Calculated properties

- wurtzite ZnO (P63mc), N on O's site next to interstitial Zn, charge +2, spin 1/2, about C1 symmetry, nucleus: Zn with 4 O at 1.92 to 2.26 Å, 1 N at 2.11 Å and 5 Zn at 2.48 to 2.65 Å, part of the defect, 2.11 Å from the atom with the most spin: HSE06 (remark: the isotropic part lacks core polarization) smallest-magnitude principal value of the ⁶⁷Zn hyperfine tensor -18.7 MHz, principal component of A(⁶⁷Zn) with the second-largest absolute value -20.2 MHz, largest-magnitude principal value of the ⁶⁷Zn hyperfine tensor -22.2 MHz